Simulation summary

Formula; System; Functional; Remark; Result
reaction Ru(C2H5)Cp(CO)2* → RuCp(CO)2* + C2H5* on Ru(0001) precovered with 5.0 O per nm²; surface cell area 1.59 nm²; harmonic transition-state theory on r2SCAN+rVV10//rev-vdW-DF2; "the same calculation in rev-vdW-DF2 missed its lab check on clean surfaces' barriers; may be too fast, as any rise to the separated fragments isn't counted"; "base-10 logarithm of the forward reaction rate constant in s⁻¹ at 200 °C 6.7; base-10 logarithm of the forward reaction rate constant in s⁻¹ at 300 °C 7.8; base-10 logarithm of the forward reaction rate constant in s⁻¹ at 400 °C 8.6; base-10 logarithm of the reaction probability per incident gas molecule at 300 °C, if not blocked by the layer 0.0"
NH₃* → NH₂* + H* on Mo(110) already carrying 1.7 × 10¹⁴ (CH₃)₃CN/cm²; surface cell area 1.75 nm²; harmonic transition-state theory on optB88-vdW//rev-vdW-DF2; the same calculation in rev-vdW-DF2 missed its lab check on clean surfaces' barriers; "base-10 logarithm of the forward reaction rate constant in s⁻¹ at 200 °C 6.1; base-10 logarithm of the forward reaction rate constant in s⁻¹ at 300 °C 7.1; base-10 logarithm of the forward reaction rate constant in s⁻¹ at 400 °C 7.9; lg(k_rev/s⁻¹) at 300 °C, site-normalised, unit coverages -1.5"